{"formula": "iron manganese palladium boride Fe₆MnPdB₄", "sg": "Amm2", "xc": "DFT (PBEsol)", "energy of mixing from Fe3MnB2 and Fe3PdB2 in the Fmm2 structure [meV/atom]": -0.681, "Poisson's ratio (Hill average)": 0.256, "longitudinal speed of sound in a polycrystal [km/s]": 7.030, "transverse speed of sound in a polycrystal [km/s]": 4.027, "elastic Debye temperature [K]": 638.9}